{"compound": "MoW2Si6", "space_group": "C222", "system": "+0.5% biaxial strain in the (001) plane", "method": "DFT-PBEsol", "lowest ω_opt(Γ) (< 0 if imaginary) [1/cm]": 155.7}
{"compound": "Ge2Au2Te5", "space_group": "P-3m1", "system": "on the lattice of Ge2Sc2Te5", "method": "rVV10", "lowest ω_opt(Γ) (< 0 if imaginary) [1/cm]": -99.74}
{"compound": "delta′-NbN", "system": "-1% biaxial strain in the (0001) plane", "method": "DFT-PBE", "lowest ω_opt(Γ) (< 0 if imaginary) [1/cm]": 172.8}
{"compound": "WO3", "space_group": "Pm-3m", "system": "-1% biaxial strain in the (001) plane", "method": "PET-OMAD-S (machine-learned potential)", "lowest ω_opt(Γ) (< 0 if imaginary) [1/cm]": -222.9}